A neutral vacant O site (4-fold site) in ordered Hg$_{0.5}$Zn$_{0.5}$O (P3m1) (36 atoms per supercell, pure elements as reference) was studied in r²SCAN, where its defect formation energy equals 2.49 eV. A (11-20) slab of ordered ZnS$_{0.5}$Se$_{0.5}$ (P3m1) (5.9 Å thick) was studied in HSE06@PBE, where its conduction band minimum below the vacuum level equals 3.36 eV.